DFT results

At the harmonic transition-state theory on optB88-vdW//rev-vdW-DF2 level, bond scission in Ta(CH3O)(NH2)* to give Ta(CH3O)* and NH2* on the N-terminated ε-TaN(10-11) slab (remark: the same calculation in rev-vdW-DF2 missed its lab check on barriers) shows a log10 k_fwd (s⁻¹) at 200 °C of 6.2, a log10 k_fwd (s⁻¹) at 300 °C of 7.4, a log10 k_fwd (s⁻¹) at 400 °C of 8.3 and a log₁₀(k_−1/s⁻¹), reverse step, per site with θ = 1 for each reacting adsorbate, T = 300 °C of 6.1.